Calculated properties

[r2SCAN meta-GGA] Fe5Pt6Ge (Immm): elastic constant (C11) = 287 GPa, elastic constant (C12) = 160 GPa, elastic constant (C13) = 190 GPa, elastic constant (C22) = 313 GPa, elastic constant (C23) = 159 GPa, elastic constant (C33) = 279 GPa
[r2SCAN+rVV10] Cs₂PtSe₂ (Immm): elastic constant (C11) = 104 GPa, elastic constant (C12) = 21.3 GPa, elastic constant (C13) = 16.6 GPa, elastic constant (C22) = 39.6 GPa, elastic constant (C23) = 22.2 GPa, elastic constant (C33) = 54.1 GPa